{"formula": "interstitial C near the interface of SiO2 on the polar faces of 4H-SiC (model 3)", "case": "3.6 Å into the 4H-SiC from interface 2, the C face, (000-1), of 4H-SiC against SiO2, bonded to 1 C + 3 Si at charge +2, bonded to 1 C + 3 Si at charge -2", "xc": "TASK", "remark": "one site in one model; includes a wider rearrangement of the stack; its depth differs with its charge; the same calculation in HSE06 missed its lab check", "effective correlation energy U for defect charge q = 0 [eV]": 0.25}
{"formula": "[Hf(C3H2O4)2(H2O)3] = [Hf(C3H2O4)2(OH)(H2O)2]⁻ + H⁺ in aqueous solution", "case": "ligand, in any protonation state: malonate", "xc": "ωB97M-V/SMD//B3LYP-D4 with no outer waters and a literature proton hydration energy", "remark": "this method missed its lab check; the method's mean absolute error on like measurements is 4.1 log units", "pK_a at 25 °C": -1.4, "standard reaction Gibbs energy at 25 °C [kJ/mol]": -7.9}
{"formula": "CH3OH* dissociation into CH3* and OH* on Mo(110) with 1.8 preadsorbed CH2CHCHCH2 per nm²", "case": "1.12 nm² cell", "xc": "harmonic transition-state theory on rev-vdW-DF2", "remark": "this method missed its lab check on clean surfaces' barriers; the layer has a lower arrangement that the search missed", "log10 k_fwd (s⁻¹) at 200 °C": 4.4, "log10 k_fwd (s⁻¹) at 300 °C": 6.1, "log10 k_fwd (s⁻¹) at 400 °C": 7.3, "log10 of the reverse rate coefficient in s⁻¹ per surface site at 300 °C, for unit coverages of the reacting species": -11.2}
{"formula": "reaction H2* → 2 H* on Al/Co-terminated CoAl(110) precovered with 14.3 Al per nm²", "case": "0.91 nm² cell", "xc": "optB88-vdW//rev-vdW-DF2", "remark": "the same calculation in rev-vdW-DF2 missed its lab check on clean surfaces' barriers; the clean surface's value is doubtful; it binds differently on the clean surface", "ΔΔE_TS (covered − clean, each vs. gas phase) [eV]": 0.61}
{"formula": "oxidation of GeH2(OH)-SiH3 (cluster model of SiGe) at the Ge-Si bond by CH₃CO₃H in the presence of HF in water", "case": "3 further explicit waters, etchant at 1 mol/L, its parts already together, multistep oxidation", "xc": "LC-ωPBE-D3(BJ)/SMD//B3LYP-D4", "remark": "this method missed its lab check", "ΔG of the reactant complex vs. separated reactants (25 °C) [kJ/mol]": 16.3, "free energy of the Si–O bond-forming transition state TS1 relative to the isolated reactants at 25 °C [kJ/mol]": 89.7, "relative Gibbs energy of the intermediate (bond unbroken, 25 °C, separated reactants = 0) [kJ/mol]": 67.6, "Gibbs energy of the second transition state relative to the separated reactants (Ge-O forms, Ge-Si breaks, O-O breaks and 3 H transfers, 25 °C) [kJ/mol]": 105.7, "G(product complex) − G(separated reactants) at 25 °C [kJ/mol]": -434.7}
{"formula": "reaction Ru(acac)2(CO)2* → Ru(acac)2(CO)* + CO* on Ru(10-11)", "case": "acac: acetylacetonate", "xc": "rev-vdW-DF2", "r(Ru···C) of the scissile bond in the transition structure [Å]": 2.79, "TS imaginary mode frequency with a frozen slab (absolute value) [cm^-1]": 83, "Bader charge on the adsorbate in the transition state (net) [e]": -1.77, "zero-point energy contribution to the forward activation barrier [eV]": 0.02}
{"formula": "hydroxylated α-Al2O3(1-102), with 4.1 terminal OH and 4.1 bridging OH per nm²", "case": "recoil ejection of Al(OH) from the surface, kick along the outward normal to the group Al(OH) as a whole, which has 5 Al-O bonds to the surface and whose Al lies 2.26 Å below the highest atom, 1.22 nm² cell at 0 K, one trajectory after a recoil of 20.88 eV", "xc": "r2SCAN molecular dynamics", "maximum retarding force on the recoiling Al(OH) fragment [eV/Å]": 7.12, "vertical displacement of Al(OH) at maximum force [Å]": 1.66, "emission angle θ with respect to the surface normal as the Al(OH) comes clear [°]": 39, "E_trans,∥(Al(OH)) on clearing the surface [eV]": 1.50, "ro-vibrational KE of Al(OH) upon detachment from the surface [eV]": 0.07, "total kinetic energy of the slab atoms at the moment the Al(OH) comes clear [eV]": 3.16}
{"formula": "hydroxylated α-quartz SiO2(0001) with 9.7 geminal Si–OH per nm²", "case": "band of the Si-O stretch of OH bonded to Si (2 modes per cell) at the reacting site before the step O-H* + HfCl4 → O-HfCl3* + HCl, 1.4 nm² cell", "xc": "rev-vdW-DF2", "average interatomic distance in the bonds that stretch [Å]": 1.631}
{"formula": "amorphous-phase ZrF4", "case": "top Zr atom (originally bonded to 6 F) carrying 1 NMe2 (the surface has 1 F fewer), 1.39 nm² cell", "xc": "r2SCAN+rVV10", "remark": "one site of one small amorphous model", "q_Bader(Zr) [e]": 2.73, "total Bader charge on the ligands [e]": -0.39, "outward atomic displacement of Zr [Å]": 0.01, "shortest Zr–surface bond length [Å]": 2.03, "number of surface atoms still bonded to the Zr atom": 5}
{"formula": "near-interface Ge dangling bond with three Ge back-bonds at GeO2/Ge(001) in model 2", "case": "2.3 Å into the Ge from interface 1, total charge 0, reaction: Ge• + H2 → Ge-H + H", "xc": "DFT (r2SCAN)", "remark": "one path at one site in one model; not checked against measurements", "reaction energy from isolated reactants to isolated products [eV]": 1.52}
{"formula": "interstitial O near the interface of amorphous HfO2 on amorphous In3GaZn2O8", "case": "5.1 Å into the amorphous HfO2 from interface 1, bonded to 2 Hf + 1 O at charge 0, bonded to 3 Hf at charge -2, Fermi level at the VBM of amorphous In3GaZn2O8, against O2 molecules", "xc": "hybrid DFT (HSE06)", "remark": "one site in one model; includes a wider rearrangement of the stack; not checked against measurements", "E^f (q = -1) [eV]": 2.10}
{"formula": "BN", "sg": "F-43m", "case": "N on B's site, charge 0, C3v symmetry", "xc": "HSE06 at r2SCAN's lattice", "⟨d(N–N)⟩ over 3 N neighbors of the defect N [Å]": 1.431}